{"compound": "KBaTaS4", "space_group": "P21/m", "method": "r2SCAN+rVV10", "ratio of bulk to shear moduli (K/G)": 2.24, "compressional wave velocity [km s⁻¹]": 2.88, "transverse acoustic velocity [km s⁻¹]": 1.52, "average sound velocity [km s⁻¹]": 1.70, "Debye temperature TD [K]": 164, "minimum lattice thermal conductivity κ_min [W m⁻¹ K⁻¹]": 0.35}